DFT results

When FeY2NaO6 (space group No. 148) is calculated with PBEsol, the average volume per atom is 11.6 Å3/atom.
We ran r2SCAN+D3(BJ) on Ga2TlP3 (space group No. 119) and found that its average volume per atom is 22.3 Å3/atom.
We ran PET-OMat-S+D3(BJ) (machine-learned potential) on Sn3TiS7Se (space group No. 156) (-2.4% [1-100] uniaxial strain) and found that its average volume per atom is 21.9 Å3/atom.
When Au2LiLa3O6 (space group No. 12) is calculated with PBEsol, the average volume per atom is 18.6 Å3/atom.
When Nb2BiSbS4 (space group No. 164) is calculated with PET-OMAD-S (machine-learned potential), the average volume per atom is 20.8 Å3/atom.
When AlCuAgPt (space group No. 47) (external pressure of 9 GPa) is calculated with PET-MAD-S 1.6 (machine-learned potential), the average volume per atom is 13.7 Å3/atom.
When Si2C3 (space group R3m) (at 6 GPa) is calculated with PBEsol, the average volume per atom is 9.1 Å3/atom.
We ran PBE on NiRhFe2 (space group No. 123) (-0.75% [001] uniaxial strain) and found that its average volume per atom is 12.5 Å3/atom.